Simulation summary

gas-phase reaction LiI → Li + I
functional: PBE0-D3(BJ)
d(Li-I) to the leaving ligand in the reactant: 2.391 Å
summed Wiberg-Mayer bond order to the departing ligand: 0.41
compliance-based force constant of the bond that breaks: 97 N/m
sum of Bader atomic charges over the leaving ligand in the reactant: -0.91 e
electronic dissociation energy with fragments kept at their geometries in the reactant: 359 kJ/mol

gaseous diisopropylzinc (Zn(iPr)2), Zn atom (bonded to 2 C), gas phase, single molecule
functional: r2SCAN on r2SCAN+rVV10 geometries
Zn Bader charge (ground state): 0.73 e
Bader atomic charge q(Zn) in the core-hole final state, hole charge counted: 1.26 e

5-layer stack of BN in Ab Ba Ab Ba Ab stacking, sites labeled bottom to top, uppercase for anions and lowercase for cations
functional: optB86b-vdW
remark: not checked against measurements
difference in mean electrostatic potential at the atomic sites (layer 2 minus layer 1, counted from the bottom): 23.9 mV
difference in mean electrostatic potential at the atomic sites (layer 3 minus layer 2, counted from the bottom): 1.2 mV
difference in mean electrostatic potential at the atomic sites (layer 4 minus layer 3, counted from the bottom): -1.2 mV
difference in mean electrostatic potential at the atomic sites (layer 5 minus layer 4, counted from the bottom): -23.9 mV

the gas-phase dissociation CoCl(tmeda) → Co(tmeda) + Cl, tmeda: tetramethylethylenediamine
functional: ωB97M-V//ωB97X-D3(BJ)
remark: not checked against measurements; a ground state's spin is unsure
bond strength (BDE, 0 K): 5.22 eV

amorphous In-Ga-Zn oxide (In:Ga:Zn = 1:2:1), O atom (bonded to 1 In and 2 Ga; 3.73 Å from the defect) at interstitial H (charge -1; as H on metal; nearest metals In at 1.8 Å, In at 2.6 Å, In at 3.2 Å, In at 3.4 Å and Ga at 3.4 Å)
functional: LAK on r2SCAN geometries
remark: such values missed their lab check; a learned potential made the glass; usually not the lowest form at this charge
¹⁷O QCC (C_Q): 5.63 MHz

OH-terminated amorphous HfO2 (6.7 OH nm⁻²), reaction O-H* + RuCp2 → O-Ru(C5H5)* + CpH (RuCp2 = bis(cyclopentadienyl)ruthenium), A = 1.19 nm² per cell
functional: r2SCAN+rVV10
remark: one patch of a glass that a learned potential made
Bader net atomic charge of the reacting O at the saddle point: -1.32 e
Bader net atomic charge of the reacting H at the saddle point: 0.16 e
Bader net atomic charge of the reacting Ru at the saddle point: 0.78 e

ordered Hf0.5Zr0.5O2 (#7), V_O–V_O complex, polar orthorhombic phase, Hf and Zr in alternate (001) planes, charge +1, spin 1/2, on the O site with 1 Hf and 2 Zr at a mean 2.11 Å and the O site with 2 Hf and 2 Zr at a mean 2.19 Å, about C1 symmetry, nucleus: Zr with 6 O at 2.10 to 2.21 Å, with the most spin
functional: HSE06
quadrupole interaction constant eQV_zz/h for zirconium-91: -56.9 MHz
EFG asymmetry parameter η: 0.30
Voronoi atomic spin population ρ: 0.261 electrons
s-orbital spin population in the atom's PAW sphere: 0.024 electrons
p-projected spin magnetization within the atom's PAW sphere: 0.008 electrons
d-projected spin magnetization within the atom's PAW sphere: 0.075 electrons

non-crystalline In-Zn oxide of metal composition In:Zn = 1:1, O atom (of a hydroxyl; neighbours Zn at 2.08 Å (which has 4 O), Zn at 2.08 Å (4 O), Zn at 2.23 Å (4 O); H at 0.971 Å; 0.97 Å from the defect) at interstitial H (charge +1; as a hydroxyl; nearest metals Zn at 2.5 Å, Zn at 2.6 Å, Zn at 2.6 Å, Zn at 2.7 Å and Zn at 2.7 Å), broadening = 1 eV, energy calibrated to expt. ZnO peak
functional: r2SCAN with half a core hole
remark: such values missed their lab check; a learned potential made the glass; the structure isn't a minimum in HSE06; includes a lasting rearrangement of the glass
photon energy at which the O K-edge absorption cross section first reaches 0.25 Mb: 533.79 eV
centre of gravity of the oxygen K-edge X-ray absorption spectrum over 528–548 eV: 539.79 eV
position of the 1st of 3 absorption peaks at the O K edge: 535.5 eV
energy of the 2nd of 3 maxima in the oxygen K-edge X-ray absorption spectrum: 536.9 eV
O K-edge absorption peak energy (3rd of 3 peaks): 543.1 eV

model ruthenium native oxide, disordered RuO2 on Ru(0001), OH density 3.8 per nm², reaction O-H* + Ru(tmm)(CO)3 → O-Ru(CO)3(tmm·H)* (Ru(tmm)(CO)3 = tricarbonyl(trimethylenemethane)ruthenium) at a full inhibitor layer of butanethiol (bound by BuSH + OH* → C4H9S* + H2O; 3.8 per nm²), less one molecule per cell,, A = 1.57 nm² per cell
functional: r2SCAN+rVV10
remark: an unconfirmed saddle; one patch of a glass that a learned potential made; the reference layer relaxed to a lower form
reacting H-C distance at the transition state: 2.22 Å
reacting Ru-O distance at the transition state: 2.55 Å
reacting O-H distance at the transition state: 0.97 Å
reacting Ru-C distance at the transition state: 3.13 Å

Kr–Xe pair (neutral atoms, isolated), spin-polarized (unrestricted), lowest state found
functional: scalar-relativistic MP2
remark: unlike r2SCAN's
net number of unpaired spins at a separation of 1.3 Å: 0.00

(OH + H)/Si(100)-(2×1) (one pair per dimer, all OH on one side of the row), surface Si atom (bonded to O and 2 Si, and to O of the adsorbate; 1.4 Å below the adsorbate-free surface's top heavy atom) beside reacted EtCOOH (inserted into a surface Si-Si bond), adsorbed at a surface density of 0.85 × 10¹⁴ per cm²
functional: r2SCAN ΔSCF on r2SCAN+rVV10 geometries
remark: other products may be lower
Si 2p3/2 BE (vs. E_vac of the adsorbate-free surface, one-point calibration to experiment): 105.28 eV
Si 2p3/2 core-level shift with respect to the substrate line: 1.71 eV
Si 2p3/2 CLS in the initial-state approximation, relative to the substrate peak: 0.96 eV
Si 2p3/2 final-state shift vs. the substrate line: 0.75 eV

amorphous In-Ga-Zn oxide (In:Ga:Zn = 4:1:1), O atom (bonded to 3 In and 1 Zn; 3.87 Å from the defect) at an O vacancy holding two H (charge +2; as one H on metal and a hydroxyl; the missing O was bonded to 3 In and 1 Ga; nearest metals In at 2.2 Å, In at 2.2 Å, In at 2.3 Å, Ga at 2.4 Å and In at 3.1 Å)
functional: HSE06 on r2SCAN geometries
remark: such values missed their lab check; a learned potential made the glass
¹⁷O QCC (C_Q): 1.54 MHz

surface-fluorinated bixbyite Y2O3(111) (F coverage: 3.1 atoms/nm²), reaction Y* + 3 F* + HCOOH(g) → Y vacancy + YF2(HCOO)(g) + HF(g) at a top Y atom (originally bonded to 3 O and 3 F), surface area of 1.94 nm² per cell
functional: HSE06-D3(BJ)//r2SCAN+rVV10
remark: r2SCAN+rVV10 missed its lab check on which materials etch
overall ΔE per removed atom: 8.13 eV

gas-phase reaction ZnHI → ZnI + H
functional: ωB97M(2)//PBE0-D3(BJ)
enthalpy of bond dissociation at 298 K: 323.2 kJ/mol

gas-phase dissociation IrCp(OH2) → IrCp + H2O
functional: B2GP-PLYP-D3(BJ)//ωB97X-D3(BJ)
remark: not checked against measurements; a ground state's spin is unsure
bond strength (BDE, 0 K): 0.91 eV

Ru(0001)-(2×2) with 0.25 ML of O in hcp sites, N atom (bonded to 2 C and Si) of intact adsorbed SiH3(NiPr2), adsorbed at a surface density of 0.99 × 10¹⁴ per cm²
functional: r2SCAN on r2SCAN+rVV10 geometries
remark: at best metastable, as a reacted form is lower; the hole is probably overscreened in this small cell
Bader atomic charge q(N) in the core-hole final state, hole charge counted: -1.33 e
core-hole-induced increase in the adsorbate's Bader electron count (overestimates CT): 0.41